{"formula": "TiNiO₃", "sg": "#155", "case": "(0001) biaxial strain, ε = -4.5%", "xc": "DFT (r2SCAN)", "remark": "not the ground state", "lattice strain perpendicular to the (0001) planes [%]": 4.279}
{"formula": "LiS", "sg": "P63/mmc", "case": "+4.5% biaxial strain in the (0001) plane", "xc": "hybrid DFT (HSE06)", "lattice strain perpendicular to the (0001) planes [%]": -0.425}
{"formula": "Ga₆NP₅", "sg": "#156", "case": "(0001) biaxial strain, ε = -0.5%", "xc": "DFT (r2SCAN)", "lattice strain perpendicular to the (0001) planes [%]": 0.233}
{"formula": "TaNbIr6", "sg": "P-6m2", "case": "+1.5% biaxial strain in the (0001) plane", "xc": "DFT (r2SCAN)", "lattice strain perpendicular to the (0001) planes [%]": -0.828}
{"formula": "TeP₂O₆F₂", "sg": "#147", "case": "(0001) biaxial strain, ε = +1%", "xc": "HSE06+D3", "lattice strain perpendicular to the (0001) planes [%]": -1.251}
{"formula": "Cr2TiW2N5", "sg": "P3m1", "case": "+2% biaxial strain in the (0001) plane", "xc": "DFT (PBEsol)", "lattice strain perpendicular to the (0001) planes [%]": -0.704}
{"formula": "Ni₃IrTi₄", "sg": "#166", "case": "(0001) biaxial strain, ε = +0.8%", "xc": "DFT (r2SCAN)", "lattice strain perpendicular to the (0001) planes [%]": -0.923}
{"formula": "AlAsSiS", "sg": "#156", "case": "(0001) biaxial strain, ε = +1%", "xc": "HSE06+D3", "lattice strain perpendicular to the (0001) planes [%]": -0.840}
{"formula": "RuTiBr₆", "sg": "#162", "case": "(0001) biaxial strain, ε = +1%", "xc": "r2SCAN+rVV10", "lattice strain perpendicular to the (0001) planes [%]": -0.206}
{"formula": "Cu₂ScYO₄", "sg": "#164", "case": "(0001) biaxial strain, ε = -1.2%", "xc": "DFT (r2SCAN)", "lattice strain perpendicular to the (0001) planes [%]": 0.719}
{"formula": "Zr₃S₃Se₂Te", "sg": "#156", "case": "(0001) biaxial strain, ε = +0.8%", "xc": "r2SCAN+D3(BJ)", "lattice strain perpendicular to the (0001) planes [%]": -0.429}
{"formula": "Hf₂N₂Se", "sg": "#194", "case": "(0001) biaxial strain, ε = -1.6%", "xc": "DFT (r2SCAN)", "lattice strain perpendicular to the (0001) planes [%]": 1.133}
{"formula": "MoCu₂Cl₆", "sg": "#148", "case": "(0001) biaxial strain, ε = -0.75%", "xc": "r2SCAN+D3(BJ)", "lattice strain perpendicular to the (0001) planes [%]": 0.403}
{"formula": "Ca4Co3Ir3Pb2", "sg": "R-3m", "case": "+2% biaxial strain in the (0001) plane", "xc": "DFT (r2SCAN)", "lattice strain perpendicular to the (0001) planes [%]": -1.226}
{"formula": "SnInO₃", "sg": "#162", "case": "(0001) biaxial strain, ε = -0.8%", "xc": "DFT (r2SCAN)", "lattice strain perpendicular to the (0001) planes [%]": 0.801}
{"formula": "AlIn₂TiO₆", "sg": "#146", "case": "(0001) biaxial strain, ε = +2%", "xc": "DFT (r2SCAN)", "lattice strain perpendicular to the (0001) planes [%]": -2.059}